Computed values

Formula; Symmetry; System; measured; Functional; Result
Na3Cd14RhTe16; #5; -; -; r2SCAN+rVV10; incompressibility 39 GPa
InAl4As5; P21; -; -; DFT (r2SCAN); total magnetic moment per atom 0.0 Bohr magnetons per atom
In2TiWB4O6N4 (2-1-13) surface; #149; -; -; DFT (r2SCAN); surface energy 1.1 J m-2
Li4ScHf2N5; #11; -; -; hybrid DFT (HSE06); calculated energy gap 2.4 eV
Na7EuBe8SiO4(AsO4)7 (010) surface; #1; -; -; DFT (r2SCAN); surface energy 0.7 J m-2
TlAl3(BO3)4; #15; -; -; r2SCAN+rVV10; electron effective mass 0.77 m_e
MgHf4Nb6Sn4C8; P2/m; -; -; DFT (r2SCAN); V/N 16 Å3/atom
Sr5Nb2O10; #5; -; -; r2SCAN+rVV10; enthalpy of formation -3.2 eV atom⁻¹
alpha-titanium sesquioxide; -; -; formation enthalpy = -1520.9 kJ/mol (β, 298 K); DFT (r2SCAN); enthalpy of formation -3.2 eV atom⁻¹
Na2CuCr2O8; #2; -; -; r2SCAN+U+rVV10; incompressibility 40 GPa
Na8SnO6; #148; -; -; DFT (r2SCAN); "D_calc 3.50 g/cc; energy above the lowest-energy combination of other phases 51 meV/atom; cohesive energy (E_coh) 3.46 eV atom⁻¹"
HfGa2Al (221) surface; #123; -; -; DFT (r2SCAN); surface energy 1.1 J m-2
Be2GaGe2N5; Cmc21; -; -; DFT (r2SCAN); "D_calc 5.22 g/cc; energy above the lowest-energy combination of other phases 34 meV/atom; cohesive energy (E_coh) 4.92 eV atom⁻¹"
CsScF4; #189; -; -; hybrid DFT (HSE06); calculated minimum direct band gap 8.95 eV
Mg4MnO5; #87; -; -; r2SCAN+U; "site magnetic moment (max.) 4.17 μB; magnetization 0.00 T; FM stabilisation energy against the most favourable competing order -23 meV per magnetic atom"
La2MgAl2O7; #113; -; -; hybrid DFT (HSE06); calculated minimum direct band gap 6.04 eV
Sr3LaTi4O12 (110) surface; #204; -; -; DFT (r2SCAN); r2SCAN molecular adsorption energy of H2 -0.13 eV
Y13Hf16N30; P-3m1; -; -; DFT (r2SCAN); V/N 13 Å3/atom
Li2ZnGaAlS5; #21; -; -; hybrid DFT (HSE06); calculated energy gap 4.1 eV
AgAu3Sc4O8 (20-21) surface; #194; -; -; DFT (r2SCAN); surface energy 1.2 J m-2
Sr3SnO4(O2); #14; -; -; DFT (r2SCAN); "modulus of rigidity (G) 47 GPa; modulus of elasticity in tension 123 GPa"
SrMnGe; P4/nmm; compare: elements; -; RPBE; Eg (RPBE) 0.05 eV
SrB6O10 (strontium hexaborate); #4; -; -; DFT (r2SCAN); "modulus of rigidity (G) 140 GPa; modulus of elasticity in tension 326 GPa"
ordered Zn2Ga0.5Al2.5Se6; #1; -; -; DFT (r2SCAN); enthalpy of formation -0.9 eV atom⁻¹
Ni3Pd; #194; -; -; DFT (r2SCAN); calculated energy gap 0.0 eV
RhSbP; P21/c; -; -; r2SCAN+rVV10; enthalpy of formation -0.6 eV atom⁻¹
La3Ga2CrO9; C2; -; -; r2SCAN+U; calculated energy gap 3.6 eV
Hf3O3N2 (110) surface; #36; -; -; DFT (r2SCAN); valence band maximum below the vacuum level 5.5 eV
HoAsO4; I41/a; -; -; r2SCAN+rVV10; "D_calc 7.41 g/cc; energy above the lowest-energy combination of other phases -312 meV/atom"
GeSi2N4; #176; -; -; DFT (r2SCAN); V/N 11 Å3/atom
MgBeTe2; #122; -; -; hybrid DFT (HSE06); calculated minimum direct band gap 2.89 eV
Cu3Tl2Sn; #191; -; -; DFT (r2SCAN); V/N 20 Å3/atom